Computed values

formula; symmetry; case; experiment; functional; remark; result
strontium zinc cadmium oxide (Sr₂Zn₃CdO₆); No. 5; at the lattice parameters of Ba₂Zn₃CdO₆; -; DFT (PBEsol); -; lowest Γ-point phonon frequency excluding acoustic modes (imaginary reported as negative) -83.11 cm-1
ruthenium selenide (RuSe₂); No. 12; sheared by +3.6% between the [001] and [010] axes; -; r²SCAN+D3(BJ); -; lowest Γ-point phonon frequency excluding acoustic modes (imaginary reported as negative) 104.5 cm-1
rhombohedral Bi₂Se₃; No. 166; uniaxial [11-20] strain of +2.4%, laterally clamped; -; rVV10; -; lowest Γ-point phonon frequency excluding acoustic modes (imaginary reported as negative) 36.69 cm-1
C11b Cr₂Al; No. 139; -1.6% biaxial strain parallel to (110); -; DFT (r2SCAN); -; lowest Γ-point phonon frequency excluding acoustic modes (imaginary reported as negative) 237.7 cm-1
sodium mercury indium bromide (NaHgInBr₆); No. 149; -; -; DFT (PBEsol); -; "lowest Γ-point phonon frequency excluding acoustic modes (imaginary reported as negative) 23.15 cm-1; relative permittivity ε_r (electronic contribution, averaged over directions) 4.156; n_∞ (orientational average) 2.039"
intermetallic HfTaW; No. 74; -; -; PET-MAD-S 1.6 (machine-learned potential); -; lowest Γ-point phonon frequency excluding acoustic modes (imaginary reported as negative) 107.9 cm-1
titanium zinc silicide (TiZn₂Si); No. 123; -; -; DFT (PBEsol); -; "lowest Γ-point phonon frequency excluding acoustic modes (imaginary reported as negative) 156.7 cm-1; basal-plane resistivity due to electron-phonon scattering at 300 K 6.904 μΩ-cm; c-axis ρ_e-ph at 300 K 11.32 μΩ-cm; electron-phonon interaction constant lambda 0.167; mean free path l_e of conduction electrons at 300 K 18.23 nm"
B₇N₄As₃; No. 119; -; -; DFT (r2SCAN); -; "lowest Γ-point phonon frequency excluding acoustic modes (imaginary reported as negative) 125.5 cm-1; Tr(κ_L)/3 at 300 K 46.72 W/(m·K); κ_L (⊥ c, 300 K) 61.58 W/(m·K); lattice thermal conductivity (κ_xx + κ_yy + κ_zz)/3 at 300 K with one isotope per element 47.78 W/(m·K)"
double perovskite Sr2AlTaO6; Fm-3m; -; -; DFT (LDA); -; lowest Γ-point phonon frequency excluding acoustic modes (imaginary reported as negative) -63.33 cm-1
calcium zinc silicide (Ca₂ZnSi); No. 38; -; -; PET-MAD-S 1.6 (machine-learned potential); -; lowest Γ-point phonon frequency excluding acoustic modes (imaginary reported as negative) 139.4 cm-1
calcium nickel ruthenium silicide (CaNiRuSi₂); No. 119; -; -; DFT (r2SCAN); -; lowest Γ-point phonon frequency excluding acoustic modes (imaginary reported as negative) 194.8 cm-1
L12 FePt3; Pm-3m; -; -; DFT (r2SCAN); not the ground state; lowest Γ-point phonon frequency excluding acoustic modes (imaginary reported as negative) 105.5 cm-1
ordered Sc₀.₅Ga₀.₅N; No. 8; -; -; PET-MAD-S 1.6 (machine-learned potential); -; lowest Γ-point phonon frequency excluding acoustic modes (imaginary reported as negative) 135.7 cm-1
sodium iridium fluoride (NaIrF₆); No. 148; uniaxial [1-100] strain of +3%, laterally clamped; -; DFT (PBEsol); doubtful: it relaxed to a cell whose proportions differ from the given one's by over 8%; lowest Γ-point phonon frequency excluding acoustic modes (imaginary reported as negative) 41.29 cm-1
Ga₂S₂Se; No. 9; -1% biaxial strain parallel to (001); -; PET-OMat-S (machine-learned potential); -; lowest Γ-point phonon frequency excluding acoustic modes (imaginary reported as negative) 61.95 cm-1
HfZr5Al3N3; Cm; -; -; DFT (r2SCAN); -; lowest Γ-point phonon frequency excluding acoustic modes (imaginary reported as negative) 98.67 cm-1
intermetallic RuPt; No. 123; -; -; DFT (PBEsol); -; lowest Γ-point phonon frequency excluding acoustic modes (imaginary reported as negative) 164.1 cm-1
intermetallic Ni₂CuIn; No. 123; -; -; hybrid DFT (HSE06); -; lowest Γ-point phonon frequency excluding acoustic modes (imaginary reported as negative) 125.2 cm-1
Zr₂SSeTe₂; No. 44; -; -; DFT (PBEsol); -; lowest Γ-point phonon frequency excluding acoustic modes (imaginary reported as negative) 50.01 cm-1
TiO2; Pna21; -; -; DFT (r2SCAN); -; lowest Γ-point phonon frequency excluding acoustic modes (imaginary reported as negative) 15.43 cm-1
intermetallic Pt₂AuIn; No. 123; -; -; PET-OMat-S (machine-learned potential); -; lowest Γ-point phonon frequency excluding acoustic modes (imaginary reported as negative) 76.63 cm-1
Li₂ZnSnS₃Se; No. 1; -; -; PET-MAD-S 1.6 (machine-learned potential); -; lowest Γ-point phonon frequency excluding acoustic modes (imaginary reported as negative) 90.64 cm-1
silver aluminum selenide (AgAlSe₂); No. 166; at the lattice parameters of AgAlS₂; unstrained AgAlSe2 (chalcopyrite, I-42d): refractive index 2.47; DFT (PBEsol); -; "lowest Γ-point phonon frequency excluding acoustic modes (imaginary reported as negative) -36.69 cm-1; relative permittivity ε_r (electronic contribution, averaged over directions) 8.728; n_∞ (orientational average) 2.954"
cesium lanthanum bismuth selenide (Cs₂LaBiSe₄); No. 10; -; -; PET-OMat-S (machine-learned potential); -; lowest Γ-point phonon frequency excluding acoustic modes (imaginary reported as negative) 26.05 cm-1